| Formula | Space group | Functional | Remark | Formation energy [eV per atom] | experiment |
|---|---|---|---|---|---|
| orthorhombic MoGeSi | Cmmm, orthorhombic | r2SCAN+SOC | - | -0.25 | - |
| HfRh2Cu | P4/mmm | DFT (PBEsol) | - | -0.65 | - |
| tetragonal Zn2NiCu | P4/mmm, tetragonal | hybrid DFT (HSE06) | doubtful: it includes the strain energy of another functional's geometry | -0.17 | - |
| cubic TiAlCo4 | F-43m, cubic | RPA@PBEsol | doubtful: it includes the strain energy of another functional's geometry | -0.24 | - |
| Na2HOBr | P21/m | DFT-LDA | - | -1.82 | - |
| Mg2Y3Ag | P4/mmm | DFT (PBEsol) | - | -0.18 | - |
| monoclinic Ta2WO8 | Cm, monoclinic | MS-PBEl | - | -2.46 | - |
| orthorhombic In3As2Sb | Cmc21, orthorhombic | PET-OMAD-S (machine-learned potential) | - | -0.14 | - |
| chalcopyrite cadmium germanium diarsenide | - | vdW-DF3-opt1 | - | -0.04 | formation enthalpy -64.8 kJ/mol |
| monoclinic Ag4In3SnSb4 | Pm, monoclinic | DFT (r2SCAN) | - | 0.10 | - |
| orthorhombic NbMoW | Imma, orthorhombic | PET-MAD-S 1.6 (machine-learned potential) | - | 0.02 | - |
| monoclinic In2Al2SSe3 | Cm, monoclinic | rVV10 | - | -0.67 | - |
| monoclinic PtMnS4 | P2/m, monoclinic | rVV10 | not the ground state | -0.55 | - |
| Ba4Se3Te | I4/mmm | PET-MAD-S 1.6+D3(BJ) (machine-learned potential) | - | -2.36 | - |
| LaTiPd2 | P4/mmm | BEEF-vdW | - | -0.55 | - |
| tetragonal RhAlCu4 | P4/mmm, tetragonal | DFT (r2SCAN) | - | -0.08 | - |
| triclinic CsKSb2SSe3 | P1, triclinic | DFT-LDA | doubtful: it includes the strain energy of another functional's geometry | -0.65 | - |
| Ca2Rh3Zn | R-3m | DFT (r2SCAN) | - | -0.50 | - |
| Ga5N4As | Imm2 | r2SCAN+rVV10 | - | -0.46 | - |
| orthorhombic mercury(II) metavanadate | Amm2, orthorhombic | hybrid DFT (HSE06) | - | -1.87 | - |
| tetragonal Be2AgGaSe4 | I-42m, tetragonal | MACE-MPA-0+D3(BJ) (machine-learned potential) | - | -0.56 | - |
| orthorhombic Cu2In4BiSbTe4 | C222, orthorhombic | mBEEF | - | -0.27 | - |
| rhombohedral K2Na2HgAs2 | R-3m, rhombohedral | DFT (PBEsol) | - | -0.38 | - |
| MgZnSiS4 | Imma | PET-OMat-S (machine-learned potential) | - | -0.75 | - |
| tetragonal Bi2O2ClBr | P4mm, tetragonal | DFT (PBEsol) | - | -1.31 | - |
| orthorhombic VFeIrPt | Pmmm, orthorhombic | MACE-MPA-0 (machine-learned potential) | - | -0.41 | - |
| tetragonal Ta4Nb2MoW5 | I4mm, tetragonal | DFT (PBEsol) | - | -0.10 | - |
| monoclinic Pb2TeSe6 | C2/m, monoclinic | rVV10 | - | -0.14 | - |
| monoclinic Ge3PbC4 | Pm, monoclinic | hybrid DFT (HSE06) | - | 1.00 | - |
| TiAuZnSn | Pmmm | DFT (r2SCAN) | - | -0.28 | - |
| trigonal Ta3NbHf2C6 | P3m1, trigonal | TPSS | - | -0.86 | - |
| trigonal Co3Al2Ga | P-3m1, trigonal | TM | - | -0.54 | - |